When substitutional C on the B site (C(B)) in Al7BN8 (No. 8) (ordered phase of the alloy) is calculated with r2SCAN with HSE06 band edges (remark: the host's gap may be too narrow; this method missed its lab check), the transition level ε(0/2-) measured from the VBM is 3.93 eV and the transition level ε(0/2-) measured down from the CBM is 1.16 eV.
We ran DD-RSH-CAM on interstitial Co in Zn4SeS3 (P-43m) (an ordered alloy) (remark: a lower state may be missing; less sure for a partly filled d or f shell; this method missed its lab check) and found that its transition level ε(2+/+) measured from the VBM is 1.85 eV and its transition level ε(2+/+) measured down from the CBM is 1.86 eV.
When a vacancy on the Ti sublattice (V(Ti)) in rutile (TiO2) (net spin moment: 0 μB for charge -2, 1 μB for charge -3, metastable defect configuration for charge -3) is calculated with hybrid DFT (HSE06) (remark: one charge is never the lowest (negative U); an unsure charge correction; depends on the cell's size), the transition level ε(2-/3-) measured from the VBM is 3.09 eV and the transition level ε(2-/3-) measured down from the CBM is 0.33 eV.
We ran hybrid DFT (HSE06) on O_i in a-In2O3 (where at net charge 0 the defect is a peroxide dumbbell, its two O ends bound to In at 2.17/2.46/2.46 Å and 2.12/2.22 Å respectively) (remark: a learned potential made the glass; not checked against measurements, and a related check on crystals missed; one site in one model; may include the glass's own relaxation; includes a lasting rearrangement of the glass) and found that its transition level ε(0/2-) measured from the VBM is 1.32 eV.
We ran DD-r2SCAN on a complex of substitutional C on the O site and substitutional As on the Si site (C(O)–As(Si)) in quartz (SiO2) (No. 154) (global-minimum configuration found for each charge state) (remark: not checked against measurements) and found that its transition level ε(0/-) measured from the VBM is 7.13 eV, its pressure derivative of the (0/-1) level position above the valence-band maximum is 45 meV/GPa and its linear pressure coefficient of E_CBM − ε(0/-1) is 84 meV/GPa.
When substitutional B on the Si site (B(Si)) in Si2N2O (No. 36) (total spin moment of 2 μB in the +1 charge state and 1 μB in the 0 charge state) is calculated with DD-r2SCAN, the transition level ε(+/0) measured from the VBM is 1.14 eV and the transition level ε(+/0) measured down from the CBM is 6.90 eV.
When a complex of substitutional Nb on the Hf site and substitutional N on the O site (Nb(Hf)–N(O)) in monoclinic HfO2 (global-minimum configuration found for each charge state) is calculated with DFT (r2SCAN) (remark: its two charges lie on unlike sites or axes; not checked against measurements), the transition level ε(0/-) measured from the VBM is 3.68 eV, the pressure derivative of the (0/-1) level position above the valence-band maximum is 21 meV/GPa and the linear pressure coefficient of E_CBM − ε(0/-1) is -15 meV/GPa.
When substitutional Hg on the Sn site (Hg(Sn)) in rutile SnO2 (No. 136) (total spin moment of 1 μB in the +1 charge state and 2 μB in the 0 charge state) is calculated with DFT (r2SCAN) (remark: one charge would lose its carrier to a band; this method missed its lab check), the transition level ε(+/0) measured from the VBM is -0.01 eV and the transition level ε(+/0) measured down from the CBM is 1.79 eV.
We ran r2SCAN+rVV10 with HSE06 band edges on substitutional Ir on the Al site (Ir(Al)) in AlSb (No. 216) (remark: spin-orbit coupling matters here, and is left out; less sure for a partly filled d or f shell; a charge may not be stable) and found that its transition level ε(2+/+) measured from the VBM is 0.17 eV and its transition level ε(2+/+) measured down from the CBM is 1.58 eV.
When the Mn interstitial (Mn(i)) in trigonal Te is calculated with r2SCAN+rVV10 with HSE06 band edges (remark: an unsure finite-size correction; a lower state may be missing; spin-orbit coupling matters here, and is left out; less sure for a partly filled d or f shell; this method missed its lab check), the transition level ε(2+/+) measured from the VBM is 0.38 eV and the transition level ε(2+/+) measured down from the CBM is 0.23 eV.
We ran DFT (r2SCAN) on a complex of substitutional Mg on the Si site and substitutional B on the C site (Mg(Si)–B(C)) in 4H-SiC (on a hexagonal Si lattice site and a quasi-cubic C lattice site, total spin moment 1 μB in the 0 charge state and 0 μB in the -1 charge state) (remark: one charge is never the lowest (negative U); this method missed its lab check) and found that its transition level ε(0/-) measured from the VBM is 0.41 eV and its transition level ε(0/-) measured down from the CBM is 2.20 eV.
When Se on As's site in Ga7AlAs8 (F-43m) (an ordered alloy, on the 16e site with 1 Al + 3 Ga neighbours at a mean 2.45 Å) is calculated with DD-RSH-CAM + a hydrogenic model with r2SCAN's band mass (remark: spin-orbit coupling matters here, and is left out; this method missed its lab check), the transition level ε(+/0) measured from the VBM is 1.71 eV and the transition level ε(+/0) measured down from the CBM is 0.00 eV.
We ran HSE06 + a hydrogenic model with r2SCAN's band mass on the Cu interstitial (Cu(i)) in cubic ZnS (remark: a lower state may be missing; less sure for a partly filled d or f shell; the host's gap may be too narrow; this method missed its lab check) and found that its transition level ε(+/0) measured from the VBM is 3.34 eV and its transition level ε(+/0) measured down from the CBM is 0.04 eV.
We ran hybrid DFT (HSE06) on Au on Zr's site in Pb2ZrTiO6 (R3m) (remark: spin-orbit coupling matters here, and is left out; less sure for a partly filled d or f shell; the host's gap is unsure) and found that its transition level ε(+/-) measured from the VBM is 1.11 eV, its transition level ε(+/-) measured down from the CBM is 2.81 eV, its transition level ε(-/3-) measured from the VBM is 1.18 eV and its transition level ε(-/3-) measured down from the CBM is 2.74 eV.
When substitutional Mo on the N site (Mo_N) in freestanding monolayer h-BN is calculated with r2SCAN+rVV10 with spin–orbit coupling (remark: such values missed their lab check), the transition level ε(+/0) measured from the VBM is 0.35 eV, the ε(+1/0) − E_vac is -5.69 eV, the transition level ε(0/-) measured from the VBM is 3.86 eV and the ε(0/-1) − E_vac is -2.18 eV.
When Cr on Y's site in rhombohedral YOF (R-3m) is calculated with r2SCAN with HSE06 band edges (remark: less sure for a partly filled d or f shell; the host's gap may be too narrow; this method missed its lab check), the transition level ε(2+/+) measured from the VBM is 1.48 eV, the transition level ε(2+/+) measured down from the CBM is 5.16 eV, the transition level ε(+/0) measured from the VBM is 3.09 eV, the transition level ε(+/0) measured down from the CBM is 3.55 eV, the transition level ε(0/-) measured from the VBM is 3.94 eV and the transition level ε(0/-) measured down from the CBM is 2.70 eV.